Simulation summary

formula & symmetry & system & method & remark & cleavage energy [J/m²] \\
\hline
Mo2SSe2Te & P21/m & sheet, 1 layer & PET-MAD-S 1.6+D3(BJ) (machine-learned potential) & - & 0.40 \\
rhombohedral ZrNCl & R-3m, No. 166 & ultrathin sheet, N = 2 layers & PET-OMAD-S+D3(BJ) (machine-learned potential) & - & 0.46 \\
hexagonal ZrS2 & P6_3mc, No. 186 & ultrathin sheet, N = 3 layers & DFT (LDA) & - & 0.25 \\
beta-InSe & P63/mmc & sheet, 2 layers & DFT (LDA) & - & 0.16 \\
trigonal Ga2SeS & P3m1, No. 156 & ultrathin sheet, 1-layer-thick film & PET-OMAD-S+D3(BJ) (machine-learned potential) & - & 0.46 \\
rhombohedral InSbSe3 & R3m, No. 160 & ultrathin sheet, 1-layer-thick film & PBE+D3(BJ) & - & 0.40 \\
monoclinic NbMoReS6 & Cm, No. 8 & ultrathin sheet, 1-layer-thick film & r2SCAN+D3(BJ)-ATM & - & 0.31 \\
FeSe & P4/nmm & sheet, 2 layers & DFT (LDA) & doubtful & 0.39 \\